{"compound": "Be1 S2 Zn1", "space_group": "Pmc2_1, No. 26", "method": "r2SCAN meta-GGA", "electronic permittivity by r2SCAN": 5.21}
{"compound": "Cu1 Er1 O1 S1", "space_group": "R-3m, No. 166", "method": "r2SCAN meta-GGA", "electronic permittivity by r2SCAN": 6.25}
{"compound": "LiZnSnSbO6", "space_group": "Pnn2", "method": "r2SCAN meta-GGA", "electronic permittivity by r2SCAN": 3.80}
{"compound": "F6 Na3 Tl1", "space_group": "P2_1/c, No. 14", "method": "r2SCAN meta-GGA", "electronic permittivity by r2SCAN": 2.14}
{"compound": "Zn2SnSiP4", "space_group": "I-4", "method": "r2SCAN meta-GGA", "electronic permittivity by r2SCAN": 9.99}
{"compound": "MgZnO2", "space_group": "Pna21", "method": "r2SCAN meta-GGA", "electronic permittivity by r2SCAN": 3.37}
{"compound": "Ga2 Mg2 N4 Sr1", "space_group": "P4/m, No. 83", "method": "r2SCAN meta-GGA", "electronic permittivity by r2SCAN": 5.49}
{"compound": "In2AlN3", "space_group": "Cmc21", "method": "r2SCAN meta-GGA", "electronic permittivity by r2SCAN": 6.05}
{"compound": "As2 O7 Ti1", "space_group": "C2/c, No. 15", "method": "r2SCAN meta-GGA", "electronic permittivity by r2SCAN": 4.00}
{"compound": "chalcopyrite MgSiAs2", "space_group": "I-42d, No. 122", "method": "r2SCAN meta-GGA", "electronic permittivity by r2SCAN": 8.69}
{"compound": "Ba1 Mg1 O2", "space_group": "P3_121, No. 152", "method": "r2SCAN meta-GGA", "electronic permittivity by r2SCAN": 3.40}
{"compound": "O12 Sb1 W2 Y3", "space_group": "P2, No. 3", "method": "r2SCAN meta-GGA", "electronic permittivity by r2SCAN": 5.28}
{"compound": "Al1 P1", "space_group": "P6cc, No. 184", "experiment": "Al1 P1 (cubic, F-43m): electronic permittivity = 7.6", "method": "r2SCAN meta-GGA", "electronic permittivity by r2SCAN": 6.22}
{"compound": "Ga1 Ge1 Ir1 Pt1 Ta2", "space_group": "R3m, No. 160", "method": "r2SCAN meta-GGA", "electronic permittivity by r2SCAN": 17.40}
{"compound": "In16 Pb1 S16 Se7", "space_group": "Cmm2, No. 35", "method": "r2SCAN meta-GGA", "electronic permittivity by r2SCAN": 5.12}
{"compound": "ordered In0.5Al0.5Se", "space_group": "C2/c, No. 15", "method": "r2SCAN meta-GGA", "electronic permittivity by r2SCAN": 9.19}